tetragonal PbHf2SiO8 in I-42m | DFT-HSE06 | computed lowest direct bandgap: 2.83 eV | computed band gap including spin-orbit coupling: 2.77 eV